crystal; symmetry; case; functional; distance from P to its nearest atom (at the core, charge +1) [Å]; Löwdin charge of P (at the core, charge +1) [e]; Hirshfeld moment of P (at the core, charge +1) [μB]; distance of its best site from the core's centre (charge +1) [Å]; excess Voronoi volume of its best site in the clean core (charge +1) [%]
GaN; P63mc; P on N's site at the threading edge (a-type) dislocation, Burgers vector 1/3⟨11-20⟩, line along [0001], glide plane (1-100), core structure: 5/7 ring, one defect per 10.4 Å of line; r2SCAN; 1.73; 0.35; 0.16; 0.5; -3.5